Calculated properties

formula & space group & system & experiment & functional & remark & conduction band minimum below the vacuum level [eV] \\
\hline
BN & - & sheet & - & DFT (LDA) & - & 1.60 \\
ordered InP₀.₅Sb₀.₅(112̄0) surface & P3m1, No. 156 & 4.4 Å film & - & DFT (r2SCAN) & - & 3.58 \\
In₂Te₂S(010) surface & Cm, No. 8 & 4.3 Å film & - & DFT (LDA) & - & 4.02 \\
α-quartz SiO2 & P3121 & (0001) surface, 9.2 Å film & SiO2 (phase not stated): electron affinity 0.9 eV & DFT (r2SCAN) & - & 4.56 \\
Pb₃SeTe₂(101̄0) surface & P3̄m1, No. 164 & 3.9 Å film & - & DFT-PBEsol & - & 4.03 \\
CsCl-type CsBr(110) surface & Pm3̄m, No. 221 & 15.0 Å film & - & PBE+D3(BJ) & - & 1.05 \\
Ga₃PAsSb(112̄0) surface & P3m1, No. 156 & 8.1 Å film & - & DFT-PBEsol & - & 4.07 \\
ordered Hf₀.₅Zr₀.₅O₂(010) surface & Pmmn, No. 59 & 7.1 Å film & - & DFT-PBE & - & 2.43 \\
ordered Mg₀.₈Zn₀.₂O(110) surface & I4/mmm, No. 139 & 6.3 Å film & - & revPBE+D3(BJ) & - & 1.68 \\
MgBr₂ & - & sheet & - & HSE06@PBE & - & 2.81 \\
ordered In₀.₂₅Ga₀.₂₅Al₀.₅Sb(010) surface & Cm, No. 8 & 11.0 Å film & - & DFT-PBEsol & - & 4.22 \\
LuLaO₃(112̄0) surface & P3m1, No. 156 & 3.8 Å film & - & DFT-PBEsol & - & 1.58 \\
Mo₃Te₂Se₄ & - & sheet & - & DFT (r2SCAN) & - & 3.70 \\
ordered In₀.₇₅Ga₀.₂₅Te₀.₅Se₀.₅ & Cm, No. 8 & sheet, 2 layers & - & DFT (LDA) & doubtful & 4.62 \\
HgZn₂Mg₃O₆(100) surface & C2, No. 5 & 4.9 Å film & - & DFT-PBE & - & 4.34 \\
TaLaN₂O(110) surface & Fmmm, No. 69 & 11.2 Å film & - & WC & - & 3.48 \\